DFT results

With DFT (PBEsol), we obtain for PbSnSTe [R3m] a formation energy per atom of -0.39 eV atom⁻¹.
Calculations on C5H5NO3 [No. 2] with r2SCAN+D3(BJ) yield a formation energy per atom of -0.40 eV atom⁻¹.
With DFT (PBEsol), we obtain for Co3 Si1 [No. 63] a formation energy per atom of -0.37 eV atom⁻¹.
Calculations on Bi1 Hf1 O6 Sr2 [No. 14] with DFT (PBEsol) yield a formation energy per atom of -2.67 eV atom⁻¹.
With DFT-LDA, we obtain for Ge3 S1 Se1 Te1 [No. 8] (remark: doubtful: it includes the strain energy of another functional's geometry) a formation energy per atom of -0.22 eV atom⁻¹.
As measured, Cs2UO4 (I4/mmm) has a formation enthalpy of -1928 kJ/mol (single crystal, 298.15 K, weighted average of three determinations, solution calorimetry). With SevenNet-l3i5 (machine-learned potential), we obtain for Cs2UO4 [Cmmm] a formation energy per atom of -2.54 eV atom⁻¹.
Calculations on Ga1 Pt4 Y4 [No. 12] with r2SCAN+rVV10 yield a formation energy per atom of -1.23 eV atom⁻¹.
Calculations on C1 N1 Ti3 V1 [No. 38] with DFT (PBEsol) yield a formation energy per atom of -1.05 eV atom⁻¹.
With DFT (PBEsol), we obtain for Pd3 Sc2 Si4 Zn1 [No. 115] a formation energy per atom of -0.76 eV atom⁻¹.
With PET-OMat-S (machine-learned potential), we obtain for Mn2 Ni1 Pd1 Rh4 [No. 65] a formation energy per atom of -0.11 eV atom⁻¹.
With DFT (PBEsol), we obtain for Ag2 As1 K1 O4 [No. 23] a formation energy per atom of -1.03 eV atom⁻¹.
Calculations on Y3SiN [Cmcm] with SG4 (remark: doubtful: it includes the strain energy of another functional's geometry) yield a formation energy per atom of -1.06 eV atom⁻¹.
Calculations on Ca1 Cu2 S1 Si1 Te3 [No. 7] with r2SCAN meta-GGA yield a formation energy per atom of -0.62 eV atom⁻¹.
Calculations on As1 Ba2 Cu2 P1 [No. 187] with r2SCAN meta-GGA yield a formation energy per atom of -0.89 eV atom⁻¹.
Calculations on Ag2 S3 Sn1 Te1 Zn1 [No. 8] (Cm site ordering, fraction of unlike pairs = 67%) with PET-OMat-S (machine-learned potential) yield a formation energy per atom of -0.31 eV atom⁻¹.
With MACE-MPA-0 (machine-learned potential), we obtain for Ag1 In4 Ni1 [No. 123] a formation energy per atom of 0.01 eV atom⁻¹.
With MS0, we obtain for Mo2GaC MAX phase [P63/mmc] a formation energy per atom of -0.05 eV atom⁻¹.
With r2SCAN meta-GGA, we obtain for Be1 N2 O1 Zn3 [No. 123] a formation energy per atom of -0.51 eV atom⁻¹.
Calculations on K2NaHfOF5 [I4mm] with HSE06 hybrid DFT yield a formation energy per atom of -3.28 eV atom⁻¹.
In experiments on Br1 C1 N1 (Pmmn), the formation enthalpy is 33.58 kcal/mol (298 K). With MS-B86bl, we obtain for Br1 C1 N1 [No. 160] (remark: doubtful: it includes the strain energy of another functional's geometry) a formation energy per atom of 0.53 eV atom⁻¹.
With HSE06 hybrid DFT, we obtain for MgNi5Sn [P4/mmm] a formation energy per atom of 0.01 eV atom⁻¹.
Calculations on Mo4AlSn [I422] with HSE06 hybrid DFT yield a formation energy per atom of 0.34 eV atom⁻¹.
Calculations on Cd1 Co2 Ga1 Ir2 Ti2 [No. 115] with r2SCAN meta-GGA (remark: doubtful: the run may have ended in a false, metastable or unconverged electronic or spin state) yield a formation energy per atom of -0.45 eV atom⁻¹.
With PET-OMat-S (machine-learned potential), we obtain for Al1 In2 Se4 [No. 113] a formation energy per atom of -0.56 eV atom⁻¹.